DFT results

Crystal, Space group, Case, Method, Remark, Result
LaLuO2, R-3m, "neutral La vacancy (VLa), 28-atom cell, μi = μi(pure element)", r²SCAN+D3(BJ)-ATM, -, defect formation energy 1.37 eV
MgY3Pd4, P4/mmm, "neutral Pd-on-Mg antisite, 32-atom cell, from the pure elements", HSE06, doubtful: it includes the strain energy of another functional's geometry, defect formation energy 0.12 eV
Ta3Ru2Al, P4/mmm, "(110) surface, 4.2 Å film", r2SCAN, -, surface energy 2.35 J/m2
AlIn5As6, P-1, "neutral Al self-interstitial (Al_i), 36-atom cell, μi = μi(pure element)", r2SCAN, -, defect formation energy -0.54 eV
(100) NiIrBaSi2 surface, I-4m2, 6.0 Å slab, HSE06, -, calculated band gap 0.00 eV
(001) NiPdCo surface, C2/m, 10.1 Å slab, r2SCAN, -, density of states within about 0.2 eV of the Fermi level 0.747 states/eV per atom; spin polarisation near the Fermi level -65.56 %; largest spin moment on one atom 2.159 μB
stannite HgCu2SiTe4, -, -, HSE06, -, calculated widest gap near the Fermi level 0.914 eV; calculated gap between filled and empty levels 0.914 eV
SnBa4S5, I4/m, -, PBEsol, -, energy of formation -1.77 eV/atom
(100) CdCaBaAs2 surface, Cmc21, 4.4 Å slab, r²SCAN+rVV10, -, surface energy 0.90 J/m2
YScAs, P4/nmm, "(101) surface, 10.8 Å film", r²SCAN+SOC, -, surface energy 1.64 J/m2
(010) Rh5RuY6 surface, Cmmm, 21.5 Å slab, r²SCAN+SOC, -, density of states within about 0.2 eV of the Fermi level 0.526 states/eV per atom
(100) NiPt2Fe3 surface, C2/m, 6.4 Å slab, PBEsol, -, net moment 1.68 μB/atom
SnMo2WS8, P3m1, "neutral Mo vacancy (VMo) (site 2 of 2), supercell size: 36 atoms", rVV10, -, mean outward shift of the defect site's first shell of neighbours 0.053 Å; largest shift of a host atom 0.348 Å
NiCuIn3, P3m1, -, BEEF-vdW, -, density of states within about 0.4 eV of the Fermi level 0.275 states/eV per atom
Zn3PtLa4, P4/mmm, "neutral antisite La on the Zn sublattice (LaZn) (14-fold site), 32-atom cell, μi = μi(pure element)", PBEsol, -, defect formation energy 0.97 eV
MoTe2, P-6m2, -, rVV10, -, mean electron mass 0.61 m_e